Calculated properties

formula, space group, case, method, remark, "average lattice thermal conductivity at 300 K (BTE, r2SCAN) with the atomic mass of one element changed [W/(m K)]", "phonon thermal conductivity κph in the highest-κ direction at 300 K, from the Boltzmann equation with r2SCAN and a modified mass for one element [W/(m K)]", "κ_lat along the lowest-conductivity axis (T = 300 K, BTE, r²SCAN, mass of one atomic species changed) [W/(m K)]", "κL,max/κL,min at 300 K (r²SCAN, BTE, mass of one element modified)", "r2SCAN BTE isotope-pure κph at T = 300 K, averaged over directions, with one element assigned a different mass [W/(m K)]", BTE-calculated LTC along the a axis at 300 K using r2SCAN with one element assigned a different mass [W/(m K)]
BaSn2P2, R-3m, "temperature: 300, mass of: P, mass: 119.0", "Boltzmann equation in r²SCAN+rVV10, with P's mass set to 119", without scattering by electrons, 3.77, 4.31, 2.68, 1.61, 3.81, 4.31